Task: estimate the PBEsol result for Mn2Pt3Au3 intermetallic in Pmmm, No. 47.
Answer: polycrystalline P-wave velocity 4.124 km s⁻¹, speed of sound (shear waves, polycrystal) 2.006 km s⁻¹ and θD from the mean sound velocity 269.6 K

Q: What does r²SCAN give for VFeAs2 in Pmc21?
A: The polycrystalline P-wave velocity is 5.721 km s⁻¹, the speed of sound (shear waves, polycrystal) is 3.449 km s⁻¹ and the θD from the mean sound velocity is 462.1 K.

Task: estimate the SevenNet-0 (machine-learned potential) result for antiperovskite Ca3OSn in Pm-3m, No. 221.
Answer: polycrystalline P-wave velocity 5.025 km s⁻¹, speed of sound (shear waves, polycrystal) 2.861 km s⁻¹ and θD from the mean sound velocity 334.3 K

Task: estimate the PBEsol result for Co4Mn3Fe in Im-3m.
Answer: polycrystalline P-wave velocity 6.634 km s⁻¹, speed of sound (shear waves, polycrystal) 3.660 km s⁻¹ and θD from the mean sound velocity 544.1 K

Task: estimate the r²SCAN result for Fe6Co in R-3m.
Answer: polycrystalline P-wave velocity 5.894 km s⁻¹, speed of sound (shear waves, polycrystal) 3.002 km s⁻¹ and θD from the mean sound velocity 442.9 K

Q: What does r²SCAN give for Nb6MnMg intermetallic in Pm-3, No. 200 (lattice parameters set to Nb6MnAl values)?
A: The polycrystalline P-wave velocity is 5.715 km s⁻¹, the speed of sound (shear waves, polycrystal) is 2.639 km s⁻¹ and the θD from the mean sound velocity is 345.7 K.

Q: What does PET-OMat-S (machine-learned potential) give for elpasolite Cl6Cs2NaTb?
A: The polycrystalline P-wave velocity is 3.111 km s⁻¹, the speed of sound (shear waves, polycrystal) is 1.778 km s⁻¹ and the θD from the mean sound velocity is 184.1 K.

Task: estimate the PET-OMat-S (machine-learned potential) result for TiCo5 intermetallic in F-43m, No. 216.
Answer: polycrystalline P-wave velocity 5.755 km s⁻¹, speed of sound (shear waves, polycrystal) 2.997 km s⁻¹ and θD from the mean sound velocity 436.6 K

Task: estimate the PET-OMat-S (machine-learned potential) result for TaTi2 intermetallic in Fd-3m, No. 227.
Answer: polycrystalline P-wave velocity 3.907 km s⁻¹, speed of sound (shear waves, polycrystal) 1.204 km s⁻¹ and θD from the mean sound velocity 157.6 K

Q: What does PET-OMat-S (machine-learned potential) give for VWFe4 in F-43m?
A: The polycrystalline P-wave velocity is 5.219 km s⁻¹, the speed of sound (shear waves, polycrystal) is 2.838 km s⁻¹ and the θD from the mean sound velocity is 411.1 K.

Task: estimate the GFN1-xTB (tight binding) result for NbRu7 in Fm-3m.
Answer: polycrystalline P-wave velocity 5.895 km s⁻¹, speed of sound (shear waves, polycrystal) 3.506 km s⁻¹ and θD from the mean sound velocity 475.8 K

Q: What does PBEsol give for the tantalum vanadium platinum antimonide Ta5VPtSb in Pmm2, No. 25?
A: The polycrystalline P-wave velocity is 4.397 km s⁻¹, the speed of sound (shear waves, polycrystal) is 2.043 km s⁻¹ and the θD from the mean sound velocity is 266.4 K.

Q: What does SevenNet-0 (machine-learned potential) give for MnRhCoAl intermetallic in F-43m, No. 216?
A: The polycrystalline P-wave velocity is 5.937 km s⁻¹, the speed of sound (shear waves, polycrystal) is 2.601 km s⁻¹ and the θD from the mean sound velocity is 372.2 K.

Task: estimate the r²SCAN result for the mercury lead telluride Hg3PbTe4 in P-43m, No. 215.
Answer: polycrystalline P-wave velocity 2.361 km s⁻¹, speed of sound (shear waves, polycrystal) 0.676 km s⁻¹ and θD from the mean sound velocity 67.83 K

Q: What does SG4 give for Ag3AsSe4 in P-43m, No. 215?
A: The polycrystalline P-wave velocity is 3.436 km s⁻¹, the speed of sound (shear waves, polycrystal) is 1.268 km s⁻¹ and the θD from the mean sound velocity is 146.1 K.

Q: What does PBEsol give for Co5CuTi6 intermetallic in Cmmm, No. 65?
A: The polycrystalline P-wave velocity is 5.860 km s⁻¹, the speed of sound (shear waves, polycrystal) is 2.623 km s⁻¹ and the θD from the mean sound velocity is 375.6 K.

Task: estimate the PET-MAD-S 1.6 (machine-learned potential) result for K9NTe3 in Pm-3m.
Answer: polycrystalline P-wave velocity 3.219 km s⁻¹, speed of sound (shear waves, polycrystal) 1.736 km s⁻¹ and θD from the mean sound velocity 173.6 K

Task: estimate the SevenNet-l3i5 (machine-learned potential) result for LiBa2O6I in Fm-3m.
Answer: polycrystalline P-wave velocity 4.827 km s⁻¹, speed of sound (shear waves, polycrystal) 2.642 km s⁻¹ and θD from the mean sound velocity 361.3 K

Q: What does PET-OMat-S (machine-learned potential) give for the vanadium gallium carbide V3GaC in Pm-3m, No. 221 (lattice parameters set to Ti3GaC values)?
A: The polycrystalline P-wave velocity is 5.378 km s⁻¹, the speed of sound (shear waves, polycrystal) is 2.111 km s⁻¹ and the θD from the mean sound velocity is 292.6 K.

Task: estimate the PET-MAD-S 1.6 (machine-learned potential) result for Ir7In in Fm-3m.
Answer: polycrystalline P-wave velocity 4.816 km s⁻¹, speed of sound (shear waves, polycrystal) 2.754 km s⁻¹ and θD from the mean sound velocity 371.9 K

Task: estimate the SevenNet-l3i5 (machine-learned potential) result for Rb3CoH6 in Fm-3m.
Answer: polycrystalline P-wave velocity 3.860 km s⁻¹, speed of sound (shear waves, polycrystal) 2.063 km s⁻¹ and θD from the mean sound velocity 270.0 K

Q: What does r²SCAN give for the cadmium vanadium oxide CdV2O4 in Cmcm, No. 63 (remark: not the ground state; doubtful: it relaxed to a cell whose proportions differ from the given one's by over 8%)?
A: The polycrystalline P-wave velocity is 6.459 km s⁻¹, the speed of sound (shear waves, polycrystal) is 2.670 km s⁻¹ and the θD from the mean sound velocity is 411.2 K.

Q: What does PET-MAD-S 1.6 (machine-learned potential) give for ScCu2Zn in Fm-3m?
A: The polycrystalline P-wave velocity is 4.503 km s⁻¹, the speed of sound (shear waves, polycrystal) is 2.151 km s⁻¹ and the θD from the mean sound velocity is 296.6 K.

Task: estimate the PBEsol result for HfMnAu6 intermetallic in C2/m, No. 12.
Answer: polycrystalline P-wave velocity 3.587 km s⁻¹, speed of sound (shear waves, polycrystal) 1.557 km s⁻¹ and θD from the mean sound velocity 203.7 K

Task: estimate the PET-OMAD-S (machine-learned potential) result for rock-salt InAs in Fm-3m (on the lattice of InP).
Answer: polycrystalline P-wave velocity 4.430 km s⁻¹, speed of sound (shear waves, polycrystal) 1.988 km s⁻¹ and θD from the mean sound velocity 244.5 K
Measurements on unstrained InAs (F-43m) find a longitudinal speed of sound of 4.28 km/s and a transverse speed of sound of 2.35 km/s. Measurements on unstrained InAs (sphalerite, F-43m) find a Debye temperature of 262 K (0 K).

Q: What does PBEsol give for Al5AsGaSb5 in P1, No. 1?
A: The polycrystalline P-wave velocity is 4.695 km s⁻¹, the speed of sound (shear waves, polycrystal) is 2.643 km s⁻¹ and the θD from the mean sound velocity is 288.6 K.

Task: estimate the PBEsol result for FeIrNi6 intermetallic in P4/mmm, No. 123.
Answer: polycrystalline P-wave velocity 5.719 km s⁻¹, speed of sound (shear waves, polycrystal) 2.983 km s⁻¹ and θD from the mean sound velocity 445.9 K

Q: What does MACE-MPA-0 (machine-learned potential) give for double perovskite Ba2MoO6Zn?
A: The polycrystalline P-wave velocity is 5.191 km s⁻¹, the speed of sound (shear waves, polycrystal) is 2.670 km s⁻¹ and the θD from the mean sound velocity is 370.0 K.

Task: estimate the MACE-MPA-0 (machine-learned potential) result for MnPtSn intermetallic in F-43m, No. 216 (lattice parameters set to UPtSn values).
Answer: polycrystalline P-wave velocity 2.920 km s⁻¹, speed of sound (shear waves, polycrystal) 1.800 km s⁻¹ and θD from the mean sound velocity 202.7 K

Q: What does PBEsol give for the lead oxide PbO in Fm-3m, No. 225?
A: The polycrystalline P-wave velocity is 3.781 km s⁻¹, the speed of sound (shear waves, polycrystal) is 1.913 km s⁻¹ and the θD from the mean sound velocity is 246.6 K.

Q: What does PET-OMat-S (machine-learned potential) give for the rubidium manganese hydride Rb3MnH6 in Fm-3m, No. 225?
A: The polycrystalline P-wave velocity is 3.575 km s⁻¹, the speed of sound (shear waves, polycrystal) is 2.114 km s⁻¹ and the θD from the mean sound velocity is 271.2 K.

Q: What does PBEsol give for V2Mn2FeAl intermetallic in Cmcm, No. 63?
A: The polycrystalline P-wave velocity is 6.998 km s⁻¹, the speed of sound (shear waves, polycrystal) is 3.618 km s⁻¹ and the θD from the mean sound velocity is 526.6 K.